First-principles data

Crystal & Symmetry & Case & Functional & Remark & Isotropic ⁶⁷Zn hyperfine coupling a [MHz] & Axial ⁶⁷Zn hyperfine coupling b (A∥ = a + 2b) [MHz] \\
\hline
ZnGaInO4 & No. 10 & osmium at the gallium position, Ga and Zn ordered in rows, charge +3, spin 1, about Cs symmetry, nucleus: Zn with 4 O at 1.91 to 2.10 Å, 3.32 Å from the atom with the most spin, mean of 2 alike & HSE & the isotropic part lacks core polarization & 2.52 & 0.30 \\
wurtzite ZnO & - & tin at the zinc position adjacent to a zinc monovacancy, charge +2, spin 1, about Cs symmetry, nucleus: Zn with 4 O at 1.97 to 1.98 Å, 3.55 Å from the atom with the most spin, mean of 2 alike & HSE & the isotropic part lacks core polarization & -0.96 & 0.06 \\
diamond cubic Si & Fd-3m & Sn on Si's site next to Zn on Si's site, charge -1, spin 1/2, about C3v symmetry, nucleus: Zn with 3 Si at 2.33 to 2.34 Å and 1 Sn at 2.66 Å, part of the defect, 2.66 Å from the atom with the most spin & HSE & the isotropic part lacks core polarization & 7.93 & 10.1 \\
beta-Si3N4 & No. 176 & zinc at the silicon position, charge 0, spin 1, about Cs symmetry, nucleus: Zn with 4 N at 1.89 to 1.99 Å, part of the defect, 1.95 Å from the atom with the most spin & r²SCAN on HSE06 geometries & the isotropic part lacks core polarization & -17.5 & -0.86 \\